[r2SCAN] Sn3Zr5N (10-10) in P63/mcm: surface energy = 1.5 J/m²
[r2SCAN] Pd5Co (151) in Cmmm: surface energy = 1.7 J/m²
[r2SCAN] Ta2WOs in Fm-3m, (331) surface: surface energy = 3.5 J/m²
[r2SCAN] Sc5Al2O2 in Imma, (101) surface: surface energy = 1.2 J/m²
[r²SCAN+rVV10] Cu2SiTe2Se (22-1) in Cc (remark: may be polar): surface energy = 0.5 J/m²
[r²SCAN+rVV10] Zn2TeS (01-18) in R3m: surface energy = 0.4 J/m²
[r2SCAN] TiHfN (130) in Cmmm: surface energy = 2.3 J/m²
[r2SCAN] Zn3RuHo2 (21-31) in R-3m: surface energy = 1.4 J/m²